Simulation summary

According to ωB97X-D3(BJ), the transition state of the gas-phase oxidative addition IrCl(CO)2 + CH3OH → IrH(CH3O)Cl(CO)2 (singlet path) has an imaginary frequency magnitude of 1168 1/cm and a sum of Hirshfeld charges on the atoms of the first reactant of 0.06 e.

At the ωB97M-V/SMD//B3LYP-D4 level, HF2⁻-mediated Ta–O bond scission in the Ta2O5 model cluster TaO(OH)2-OTaO(OH)2 in water (plus 6 explicit H2O, etchant conc. 1 M, route beginning with attachment of the incoming group to the metal) (remark: this method missed its lab check; rough, as its top isn't a saddle; the metal has fewer neighbors than in many solids, so may react far more easily than its film; the metal may hold too few waters; ωB97M-V's barriers on metals are below measured ones; forms with a further bridge, which can be much lower, were left out) shows a gas-phase electronic energy term in the Gibbs free energy barrier ΔG‡ at 25 °C of 89.3 kJ/mol, a continuum solvation contribution to ΔG‡ at 25 °C of -23.4 kJ/mol, a vibrational zero-point term in the activation Gibbs energy at T = 25 °C of 0.5 kJ/mol, a thermal enthalpy term in the activation free energy at 25 °C of -2.4 kJ/mol and an entropic barrier −TΔS‡ at 25 °C of 3.7 kJ/mol.

At the r2SCAN on HSE06 geometries level, a Ni_Si center in 3C-silicon carbide in F-43m (3C polytype, charge +1, spin 1/2, about C3v symmetry, nucleus: Si with 4 C at 1.88 to 1.89 Å, 3.07 Å from the atom with the most spin, mean of 3 alike) (remark: the isotropic part lacks core polarization) shows a ²⁹Si isotropic hyperfine coupling constant of 14.4 MHz and a ²⁹Si dipolar hyperfine coupling T (A∥ = a_iso + 2T) of -0.04 MHz.

At the r2SCAN on HSE06 geometries level, Tc on Ga's site in beta-Ga2O3 in C2/m (charge +2, spin 1, on the Ga site with 6 O at a mean 2.00 Å, about C1 symmetry, nucleus: Ga with 6 O at 1.91 to 2.16 Å, 3.13 Å from the atom with the most spin) shows an e²qQ/h for ⁶⁹Ga of 20.1 MHz and a Voronoi atomic spin population ρ of 0.012 electrons.

At the rev-vdW-DF2 on r2SCAN+rVV10 geometries level, one H2 molecule in amorphous WO3 (at one cell's bottleneck, centred 3.05 Å from the nearest atom of the undisturbed glass, closest contact H to O 3.07 Å) (remark: not checked against measurements; a learned potential made the glass; its cells are open ones, with large voids; a lower path may be missing; the top is approximate, as no saddle converged) shows a percolation barrier for permeation through the glass, measured from the free gas of -0.07 eV.

At the HSE06 hybrid DFT level, Ta_Zr–Al_Zr in monoclinic zirconium dioxide in P2_1/c (most stable configuration of each charge state) (remark: its two charges lie on unlike sites or axes; not checked against measurements) shows an acceptor ionization energy (0/1-) of 4.84 eV, a dε(0/-1)/dP, referenced to the VBM of 11 meV/GPa and a pressure coefficient of the (0/-1) transition level relative to the conduction band, as depth below the CBM of -14 meV/GPa.

According to RPBE on rescaled rev-vdW-DF2 geometries, outward N diffusion at the Si-terminated (112) surface of tetragonal WSi2 (N overlayer of areal density 4.8 nm⁻² (4 atoms per cell), most weakly held atom rising from its optimal site 2.15 to 4.3 Å beneath the surface to its optimal site no more than 2.15 Å beneath it, remainder left adsorbed) (remark: not checked against measurements) has an overall activation energy (no ZPE) of 0.62 eV.

According to LC-ωPBE-D3(BJ)/SMD//B3LYP-D4, OH⁻-mediated In–N bond scission in the InN model cluster InCl2(H2O)-NH2 in water (3 extra explicit H2O, [etchant] = 1 M, hydrolysis pathway) (remark: this method missed its lab check; includes the metal's uptake of water; the metal may hold too few waters) has a ΔG of the product complex vs. separated reactants (25 °C) of -8.9 kJ/mol.